Computed values

When a Zn atom (bonded to 4 O; 3.46 Å from the defect) at interstitial H (charge -1; as a hydroxyl; nearest metals Zn at 2.6 Å, Zn at 2.6 Å, In at 2.6 Å, In at 2.6 Å and Ga at 2.7 Å) in amorphous multicomponent oxide with In, Ga and Zn cations in a mole ratio of 5:1:3 is calculated with HSE06 on r²SCAN geometries (remark: such values missed their lab check; a learned potential made the glass; metals trap two of the electrons, and in HSE06 such forms are almost never as stable as charge +1; includes a lasting rearrangement of the glass), the quadrupole coupling C_Q of ⁶⁷Zn is -12.9 MHz.
When an O atom (of a hydroxyl; neighbours Zn at 2.08 Å (which has 5 O), In at 2.16 Å (6 O); H at 0.976 Å; 0.98 Å from the defect) at interstitial H (charge +1; as a hydroxyl; nearest metals In at 2.4 Å, In at 2.4 Å, Ga at 2.4 Å, Zn at 2.6 Å and Zn at 3.2 Å) in amorphous multicomponent oxide with In, Ga and Zn cations in a mole ratio of 3:1:2 (broadened by 1 eV, energy scale aligned to the experimental peak of ZnO) is calculated with LAK with a full core hole on r²SCAN geometries (remark: such values missed their lab check; a learned potential made the glass), the onset of the O K-edge absorption (where the cross-section reaches 0.25 Mb) is 533.20 eV, the centroid of the O K-edge absorption (over 528 to 548 eV) is 539.14 eV, the peak energy of the O K-edge absorption (1st of 3 peaks) is 535.8 eV, the peak energy of the O K-edge absorption (2nd of 3 peaks) is 540.4 eV and the peak energy of the O K-edge absorption (3rd of 3 peaks) is 543.1 eV.
We ran r2SCAN meta-GGA on a Ga atom (bonded to 4 O; 3.88 Å from the defect) at an O vacancy holding two H (charge 0; as two H on metals; the missing O was bonded to 2 Ga and 1 Zn; nearest metals Ga at 1.7 Å, Ga at 2.0 Å, Zn at 2.4 Å, Zn at 3.0 Å and Zn at 3.3 Å) in amorphous gallium-zinc oxide (1:1 Ga:Zn) (remark: not checked against measurements; a learned potential made the glass; with the core hole its sign may differ) and found that its initial-state Ga 1s binding-energy shift (relative to its element's mean in the defect-free film) is 0.18 eV and its initial-state Ga 1s binding-energy shift (relative to the same atom without the defect) is -0.04 eV.
We ran LAK on r²SCAN geometries on a Zn atom (bonded to 3 O and 1 H; to 4 O without the defect; 1.73 Å from the defect) at an O vacancy holding one H (charge +1; as H on metal; the missing O was bonded to 1 In and 2 Zn; nearest metals Zn at 1.7 Å, Zn at 1.9 Å, In at 2.2 Å, Zn at 3.3 Å and Zn at 3.5 Å) in amorphous indium-zinc oxide (1:1 In:Zn) (remark: such values missed their lab check; a learned potential made the glass) and found that its quadrupole coupling C_Q of ⁶⁷Zn is -8.9 MHz.